Simulation summary

cubic TiN [Fm-3m, #225], [11-2]-oriented open step on the nitrogen-terminated (111) face, unreconstructed, one layer high, from the vicinal (243) surface with terraces 8.9 Å wide, lowest-energy edge termination in PBEsol at midway chemical potentials, whose least coordinated atom is N with 3 neighbours, with 1 fewer N atom per period than the crystal and its terraces would have / r²SCAN+rVV10 on rescaled PBEsol geometries (remark: this method missed its lab check; the unreconstructed terrace may be unstable against steps) / ledge energy per edge period with μ at the mean of its pure-element bounds -1110 meV / E_step per unit length (μ midway between the pure-element limits) -214.1 meV/Å / step formation energy per period in the Ti-rich limit (μ_Ti of pure Ti) -3156 meV / step formation energy per period in the N-rich limit (μ_N of pure N) 935 meV